Formula & Symmetry & Theory & Result \\
\hline
Li4FePo3O12 & P2 & DFT (r2SCAN) & effective electron mass m*$_e$ (∥ [101]) 2.8 m0 \\
C6H14N4 & C2/c & r2SCAN+rVV10 & m$_e$* at 10° from c 2.5 m0; electron effective mass m$_e$* along the b direction 7.5 m0; electron effective mass at 10° from the normal to the bc plane 8.5 m0 \\
Na2ZnTiO4 & I-4 & DFT (r2SCAN) & ab-plane effective electron mass 0.67 m0; electron mass parallel to the c-axis 0.66 m0 \\
monoclinic Rb$_3$SmTb$_2$S$_6$ & C2/m, #12 & r2SCAN+rVV10 & effective mass of electrons along the crystallographic a axis 0.49 m0; electron effective mass m$_e$* along the b direction 0.49 m0; conduction-band effective mass normal to the (001) plane 0.68 m0 \\